compound & symmetry & case & theory & remark & result \\
\hline
Sc4ZrAg5 & P4/mmm & (1 1 0) facet, 7.1 Å thick film & HSE06 & doubtful: it includes the strain energy of another functional's geometry & surface energy 1.3 J/m² \\
Cs3MoO3F3 & R3 & Cl_O, 1-in-9 replacement & PBEsol & - & net spin moment of the cell 1 μB \\
B2 RuAl & Pm-3m & - & vdW-DF3-opt1 & - & density of states within about 0.4 eV of the Fermi level 0.772 states/eV per atom \\
La2NiTiO6 & R-3 & (11-20) facet, 11.1 Å thick film & r2SCAN+rVV10 & not the ground state & ionization potential 5.4 eV \\
BaCu2O3 & Cmmm & - & r2SCAN+D4 & - & density of states within about 0.4 eV of the Fermi level 0.300 states/eV per atom \\
Mn3WO6 & R3 & neutral O vacancy (site 2 of 2), 40-atom cell & DD-RSH-CAM & doubtful & computed widest gap near the Fermi level 1.818 eV \\
Tl2PdCuF6 & I4/mmm & neutral V_F, 30-atom simulation cell & PBEsol & - & density of states within about 0.4 eV of the Fermi level 0.277 states/eV per atom \\
TiNi2Te3 & P21/m & Zr_Ti, 1-in-4 replacement & r2SCAN+rVV10 & - & lattice constant a 7.348 Å; lattice constant b 3.824 Å; lattice constant c 10.17 Å; mean distance from the doped site to its 10 nearest neighbours 2.857 Å; change in volume per atom 1.681 % \\